{"formula": "amorphous In-Zn-O with In:Zn = 1:2", "case": "Zn atom (bonded to 4 O; 3.46 Å from the defect) at an O vacancy (charge +2; the missing O was bonded to 4 Zn; nearest metals Zn at 2.0 Å, Zn at 2.1 Å, Zn at 2.3 Å, Zn at 2.5 Å and Zn at 3.5 Å)", "xc": "r2SCAN meta-GGA", "remark": "not checked against measurements; a learned potential made the glass; includes a lasting rearrangement of the glass; without the cell's charged background, about 0.2 eV higher per unit of positive charge; with the core hole its sign may differ", "initial-state Zn 1s binding-energy shift (relative to its element's mean in the defect-free film) [eV]": 0.23, "initial-state Zn 1s binding-energy shift (relative to the same atom without the defect) [eV]": -0.01}
{"formula": "an As vacancy near the interface of Al2O3 on In-terminated InAs(001)", "case": "8.2 Å into the InAs from interface 2, the lower cation-terminated (001) face of InAs against Al2O3, at a site bonded to 4 In", "xc": "HISS", "remark": "one site in one model; the same calculation in HSE06 missed its lab check", "transition level above valence band of InAs (+3/+1) [eV]": 0.16}
{"formula": "Ba-doped m-HfO2 (P21/c), 6.25 cat% Ba, with 3.12% compensating O vacancies", "case": "on a (111) polar-phase template at +2% epitaxial strain, in its own energetically favored orientation, one Hf30Ba2O62 quasirandom configuration", "xc": "r2SCAN+rVV10", "remark": "the monoclinic phase is strongly distorted", "effective coordination number of Ba": 7.0, "mean bond length of Ba [Å]": 2.668, "effective coordination number of Hf": 5.9, "mean bond length of Hf [Å]": 2.106, "effective coordination number of O": 3.0, "mean bond length of O [Å]": 2.109}
{"formula": "wurtzite ZnO with 4.17% Li and 4.17% Y on the cation sublattice", "case": "cell relaxed to zero stress, single Zn44Li2Y2O48 SQS, lowest-energy polarization inversion path found with no imposed uniformity, 48 f.u.", "xc": "HSE06 on r2SCAN+rVV10 geometries", "remark": "not checked against measurements", "switching barrier [meV per formula unit]": 46.3}
{"formula": "Y,H-codoped monoclinic HfO2 (P21/c) with Y on 6.25% of cation sites and H on 3.12% of anion sites", "case": "zero pressure, one Hf30Y2O62H2 SQS", "xc": "r2SCAN+rVV10", "monoclinic angle [degrees]": 99.2, "volume per cation site [Å³]": 34.59}
{"formula": "amorphous In-Ga-Zn oxide (In:Ga:Zn = 1:2:1)", "case": "In atom (neighbours O at 2.08, 2.10, 2.15, 2.20, 2.36 and 2.54 Å; nearest metal Ga at 3.06 Å; 4.1 Å from the defect) at an O vacancy holding one H (charge 0; as H on metal; the missing O was bonded to 1 In, 1 Ga and 1 Zn; nearest metals Zn at 1.7 Å, Ga at 2.0 Å, In at 2.6 Å, Ga at 3.1 Å and Ga at 3.3 Å)", "xc": "r2SCAN meta-GGA", "remark": "not checked against measurements; a learned potential made the glass; it may ionize in a larger cell; this method's Ga and In couplings were 30 to 70% too small in two measured radicals; the isotropic part lacks core polarization; this form is never the stable one in HSE06", "isotropic ¹¹⁵In hyperfine coupling [MHz]": 83.3, "principal ¹¹⁵In hyperfine value (smallest in size) [MHz]": 82.6, "principal ¹¹⁵In hyperfine value (middle in size) [MHz]": 82.9, "principal ¹¹⁵In hyperfine value (largest in size) [MHz]": 84.4}
{"formula": "amorphous multicomponent oxide with In, Ga and Zn cations in a mole ratio of 10:1:1", "case": "O atom (bonded to 3 In and 1 Zn; 2.53 Å from the defect) at interstitial H (charge -1; as H on metal; nearest metals In at 1.9 Å, In at 2.0 Å, Zn at 2.5 Å, In at 3.0 Å and In at 3.6 Å)", "xc": "HSE06 on r2SCAN geometries", "remark": "such values missed their lab check; a learned potential made the glass; usually not the lowest form at this charge; the sign means little, as η is near 1", "quadrupole coupling C_Q of ¹⁷O [MHz]": 2.61}
{"formula": "solid Ti2(C11H17)2F6 (C11H17 has SMILES CCc1c(C)c(C)[c-](C)c1C)", "case": "molecular crystal, space group P21/c, 8 formula units per primitive cell", "xc": "rev-vdW-DF2", "shortest intermolecular Ti-C contact [Å]": 4.32}
{"formula": "β-phase Si3N4(0001) carrying 6.0 NH2 and 6.0 NH per nm², subsequently modified by 0.7 added HCl per nm²", "case": "recoil ejection of Si(NH3) from the surface, outward-normal kick to Si(NH3) (3× Si-N surface bonds, Si at −2.70 Å relative to the highest atom), 1.50 nm² cell area, 0 K, one trajectory, 33.18 eV recoil, fragment comprising the kicked atoms and ligands that remained bound to them, less any that dissociated", "xc": "r2SCAN molecular dynamics", "magnetic moment within the departing fragment's atomic spheres (at 4.5 fs) [μB]": 0.00, "magnetic moment within the departing fragment's atomic spheres (at 9 fs) [μB]": 0.00, "magnetic moment within the departing fragment's atomic spheres (at 14.26 fs) [μB]": 0.33, "magnetic moment within the departing fragment's atomic spheres (at 19.35 fs) [μB]": 0.12, "magnetic moment within the departing fragment's atomic spheres (at 25.39 fs) [μB]": 0.01, "magnetic moment within the departing fragment's atomic spheres (at 31.32 fs) [μB]": 0.03}
{"formula": "bare amorphous Al2O3", "case": "C atom (in CH3; bonded to 3 H, and to Al of the surface) of reacted GaMe3 (split into C2H6Ga (on O) and CH3 (on Al)), coverage 0.90 per nm²", "xc": "r2SCAN on r2SCAN+rVV10 geometries", "remark": "one small patch, and a learned potential made the glass; other products may be lower", "Bader charge of C (ground state) [e]": -0.67, "Bader charge of C (with the core hole, counting its charge) [e]": -1.35, "adsorbate's gain of Bader electrons with the core hole (which overstates the charge transfer)": 0.18}
{"formula": "a free-standing (101) film of 5 cation layers cut from tetragonal (P42/nmc) HfO2", "case": "indexed on a 3.6 × 3.6 × 5.2 Å cell, with 4 × (O replaced by 2 F) on each face per 45 Å² cell", "xc": "r2SCAN+rVV10", "remark": "not checked against measurements; the bare film is only metastable; it may have no barrier to the lower form; only metastable", "energy change from the bare film (per O replaced by 2 F, taking up HF and giving off H2O, negative if favorable) [eV]": -1.782, "change in ionisation energy from the bare film (from the bulk band edge, mean of both faces) [eV]": 0.60}
{"formula": "4H-SiC", "case": "oxygen–silicon complex (OC–SiC), 4H polytype, charge +1, spin 1/2, on the hexagonal site of C and the quasi-cubic site of C, about Cs symmetry, nucleus: Si with 3 C at 1.87 Å, with the most spin", "xc": "HSE06 hybrid DFT", "remark": "this charge is never the stable one; the isotropic part lacks core polarization", "principal ²⁹Si hyperfine value (smallest in size) [MHz]": -325, "principal ²⁹Si hyperfine value (middle in size) [MHz]": -325, "principal ²⁹Si hyperfine value (largest in size) [MHz]": -519}